Compound; Symmetry; System; Method; Computed bandgap [eV]
alpha-boron suboxide; -; +1.6% uniaxial strain along [1-100]; PBEsol+D3(BJ); 1.84
Heusler TiRu2Al; Fm-3m; -; PBEsol; 0.00
Br1 Cs2 I1; R-3m; -; GW (G0W0@PBE); 6.15
Ba1 O6 Sr1 Zr2; Amm2; +1% biaxial strain in the (001) plane; HSE06@PBE; 5.05